{"compound": "As substituting for Si at the Σ5 (001) twist grain boundary in diamond-cubic Si", "system": "substituting on the most open Si site, charge 0, one solute atom per 1.48 nm²", "method": "r2SCAN", "remark": "not checked against measurements; a carrier is delocalized, so it depends on the cell's size", "segregation energy from a substitutional site in bulk Si (negative if bound) [eV]": -0.22}